First-principles data

La$_{2}$CoTiS$_{5}$ in P4mm
functional: r²SCAN+rVV10
magnetic moment: 0.00 μB per atom

FeTh2N4 in I4/mmm, (001) surface
functional: GGA-PBEsol
vacuum work function: 3.08 eV

Ba$_{2}$FeCrO$_{5}$ in P$\bar{3}$m1
functional: r²SCAN+U
magnetic moment: 0.00 μB per atom

Cu$_{3}$Si$_{2}$Bi$_{3}$ in Pm
functional: r²SCAN+rVV10
formation enthalpy: 0.03 eV atom⁻¹